| Crystal | Symmetry | Case | Method | Result |
|---|---|---|---|---|
| CdGe2O5 | #2 | - | Boltzmann equation in r2SCAN | off-diagonal share of the lattice thermal conductivity at 300 K from r2SCAN Boltzmann transport 12.16 %; lattice thermal conductivity anisotropy κ_max/κ_min at 300 K (r2SCAN) 1.5; κ_lat along the lowest-conductivity axis (T = 300 K, r²SCAN) 3.24 W/(m K); mean relative phonon linewidth at 300 K (r2SCAN) 2.4 %; mean κ_lat at T = 300 K obtained by solving the phonon Boltzmann equation with r2SCAN force constants 3.97 W/(m K) |
| Cu5Ca | #191 | element: Ca | r2SCAN, harmonic | lowest optical phonon frequency ω_opt(Γ) in r2SCAN (< 0 if imaginary) 102 cm⁻¹; r2SCAN frequency of the highest-lying Γ phonon before the LO-TO correction 263 cm⁻¹; lowest cell-doubling phonon frequency (r2SCAN, negative if imaginary) 53 cm⁻¹; max. imag. phonon freq. (r2SCAN, listed as negative, 0 if none) 0 cm⁻¹; maximum phonon frequency (r2SCAN) 282 cm⁻¹; r2SCAN phonon frequency averaged over all modes 158 cm⁻¹ |
| CdTm2Ge2 | #127 | - | DFT (r2SCAN) | Δω = ω(compressed) − ω0 of the highest Raman-active mode at 1% linear compression 9.87 cm⁻¹ |
| MnGe2 | #140 | - | DFT (r2SCAN) | bulk elastic modulus 88 GPa |